Simulation summary

[r²SCAN+rVV10] clean MgO(100), surface Mg atom (bonded to 5 O, and to F of the adsorbate; 2.2 Å below the adsorbate-free surface's top heavy atom; one of 2 alike) beside reacted hexafluorobutadiene (split into C4F5 (on Mg and O) and F (on Mg)), surface concentration Γ = 0.71 nm⁻² (remark: other products may be lower): shortest bond length Mg-O = 2.06 Å, longest bond length Mg-O = 2.09 Å, bond length Mg-F (to the adsorbate) = 2.12 Å